DFT results

crystal	symmetry	case	method	remark	isotropic ⁷³Ge hyperfine coupling a [MHz]	axial ⁷³Ge hyperfine coupling b (A∥ = a + 2b) [MHz]
germanium	-	N_Ge-Oᵢ, at the measured lattice, charge 0, spin 1/2, about C1 symmetry, nucleus: Ge with 4 Ge at 2.45 Å, 6.17 Å from the atom with the most spin	HSE	the isotropic part lacks core polarization	-10.2	-1.04
rutile germanium dioxide	P4₂/mnm	Ga_Ge defect, charge 0, spin 1/2, about Cs symmetry, nucleus: Ge with 6 O at 1.83 to 1.97 Å, 1.97 Å from the atom with the most spin	HSE	the isotropic part lacks core polarization	6.97	0.26